Calculated properties

According to r²SCAN, Au5GaSb (space group P4/mmm, tetragonal) has a bulk modulus of 109 GPa.
At the r2SCAN shifted to the HSE06 gap level, LiTl2Rh3F12 (space group R-3m, rhombohedral) shows a refractive index at 589 nm (across c) of 1.87 and a refractive index at 589 nm (along c) of 1.79.
According to r²SCAN, Zr2AuO (space group Cmcm, orthorhombic) has a volume of 16.0 Å³/atom.
At the r²SCAN level, Gd2Mn3Sb4S12 (space group P-1) shows a computed least direct gap slope with log volume of 3.17 eV, a log moment slope with log volume of 0.07 and a hydrostatic bulk modulus of 43.6 GPa.